formula; space group; method; remark; result; measured
tetragonal Ag4BN2Cl; P4/mmm; MACE-MPA-0 (machine-learned potential); doubtful: the cell is unstable against strain in DFT; "stiffness matrix element C11 111.1 GPa; stiffness matrix element C12 64.52 GPa; stiffness matrix element C13 53.06 GPa; stiffness matrix element C33 116.4 GPa; stiffness matrix element C44 -6.88 GPa"; -
NiGeS2; P-3m1; MACE-MPA-0 (machine-learned potential); -; "stiffness matrix element C11 106.2 GPa; stiffness matrix element C12 60.47 GPa; stiffness matrix element C13 73.85 GPa; stiffness matrix element C33 159.5 GPa; stiffness matrix element C44 20.54 GPa"; -
rhombohedral Ni3Cu3In2; R-3m; PET-OMat-S (machine-learned potential); -; "stiffness matrix element C11 202.7 GPa; stiffness matrix element C12 109.5 GPa; stiffness matrix element C13 93.01 GPa; stiffness matrix element C33 207.4 GPa; stiffness matrix element C44 22.81 GPa"; -
cubic Fe; Fm-3m; r2SCAN; doubtful; "stiffness matrix element C11 91.28 GPa; stiffness matrix element C12 192.4 GPa; stiffness matrix element C44 65.87 GPa; largest on-site spin moment 2.877 Bohr magnetons"; Fe (γ (fcc)): ordered moment 0.7 μB (for Fe, precipitates in fcc copper, 1.5-4.6 K, neutron diffraction)
HfGeO4; P-4m2; MACE-MPA-0 (machine-learned potential); doubtful: the cell is unstable against strain in DFT; "stiffness matrix element C11 271.6 GPa; stiffness matrix element C12 268.9 GPa; stiffness matrix element C13 64.08 GPa; stiffness matrix element C33 162.6 GPa; stiffness matrix element C44 -293.6 GPa"; -
cubic NiGe; Pm-3m; SevenNet-l3i5 (machine-learned potential); -; "stiffness matrix element C11 141.9 GPa; stiffness matrix element C12 147.8 GPa; stiffness matrix element C44 27.65 GPa"; -
Au; Im-3m; EAM (force field); -; "stiffness matrix element C11 148.7 GPa; stiffness matrix element C12 156.7 GPa; stiffness matrix element C44 53.33 GPa"; -
MoAl2; I4/mmm; PET-OMat-S (machine-learned potential); doubtful: the cell is unstable against strain in DFT; "stiffness matrix element C11 117.8 GPa; stiffness matrix element C12 219.2 GPa; stiffness matrix element C13 99.98 GPa; stiffness matrix element C33 224.2 GPa; stiffness matrix element C44 90.94 GPa"; -